First-principles data

We ran r2SCAN on Y2Ni4AuGe3 (P-4m2) and found that its mean Bader charge (Y) is 1.79 e, its mean Bader charge (Ni) is -0.41 e, its mean Bader charge (Au) is -0.86 e and its mean Bader charge (Ge) is -0.36 e. We ran r2SCAN on La3AgN3 (P4/mmm) and found that its mean Bader charge (Ag) is -0.18 e, its mean Bader charge (La) is 1.74 e and its mean Bader charge (N) is -1.68 e. We ran r2SCAN+rVV10 on KCa2Cd2Sb3 (Pnma) and found that its mean Bader charge (K) is 0.75 e, its mean Bader charge (Ca) is 1.43 e, its mean Bader charge (Cd) is 0.14 e and its mean Bader charge (Sb) is -1.29 e. We ran r2SCAN on CaPd4Bi2 (P42/mnm) and found that its mean Bader charge (Ca) is 1.41 e, its mean Bader charge (Pd) is -0.34 e and its mean Bader charge (Bi) is -0.02 e. We ran r2SCAN on HfZrCoAs (P21/m) and found that its mean Bader charge (Hf) is 1.51 e, its mean Bader charge (Zr) is 1.47 e, its mean Bader charge (Co) is -1.44 e and its mean Bader charge (As) is -1.54 e. When C14H18N2OS (P-1) is calculated with r2SCAN+rVV10, the mean Bader charge (C) is 0.19 e, the mean Bader charge (H) is 0.07 e, the mean Bader charge (O) is -1.17 e, the mean Bader charge (N) is -1.30 e and the mean Bader charge (S) is -0.11 e. We ran r2SCAN on LaY3B24 (Cmmm) and found that its mean Bader charge (La) is 1.77 e, its mean Bader charge (Y) is 1.93 e and its mean Bader charge (B) is -0.31 e. When Na2Cr2SnS6 (C2/m) is calculated with r2SCAN, the mean Bader charge (Na) is 0.87 e, the mean Bader charge (Cr) is 1.43 e, the mean Bader charge (Sn) is 1.71 e and the mean Bader charge (S) is -1.05 e.